First-principles data

formula & case & method & remark & result \\
\hline
As-terminated GaAs(001)/Al$_{2}$O$_{3}$ heterostructure & Al atom (bonded to 4 O at 1.73 to 1.85 Å; 1.9 Å into the amorphous Al2O3 from the interface) in a stack & HSE06 ΔSCF & atoms' shifts narrowly missed their lab check; one small model of the interface; the frozen core made Al's shifts 12% off in test molecules & core-level Al 2p binding-energy shift (relative to the mean line inside the amorphous Al2O3) -0.36 eV \\
perovskite polymorph of BaTiO$_{3}$ & monodomain R3m phase under 0% (110) epitaxial strain, pseudocubic axes chosen so that a ≤ b, 0 K, lattice vectors fixed & LDA & the same calculation in r2SCAN+rVV10 missed its lab check; the cell is polar, so this may be a frozen ferroelectric's response & lowest principal static permittivity 51.9; middle principal static permittivity 102; highest principal static permittivity 104 \\
amorphous SiO$_{2}$ with 4.1 OH per 100 Å² of surface & full inhibitor layer of hexamethyldisilazane (bound by SiMe3(NHSiMe3) + H* → SiC3H9* + SiC3H11N), 1.45 nm² periodic slab, molecular surface concentration 2.8 nm⁻² & rev-vdW-DF2//r2SCAN+rVV10 & r2SCAN+rVV10 missed its lab check on layers' densities and losses; one patch of a glass that a learned potential made; the slab has a lower form & mean reaction energy per molecule -0.65 eV; reaction energy of putting back the most weakly held molecule -0.38 eV \\
Ru(EtCp)2 adsorbed on amorphous Si3N4 with 4.3 NH2 and 4.3 NH per nm² & associative (non-dissociative) adsorption at 0.86 nm⁻² & r2SCAN+rVV10 & one small patch, and a learned potential made the glass; the surface is metastable, as it has a lower form & shortest nonbonded distance from adsorbate H to surface H 2.03 Å; largest change in Ru-C bond length on adsorption 0.020 Å \\